- ZnHgSTe (P3m1, no. 156): SevenNet-0 (machine-learned potential) (remark: doubtful: the cell and its end members may not have kept one structure) energy of mixing from Zn2STe and Hg2STe in the P3m1 structure -1.622 meV/atom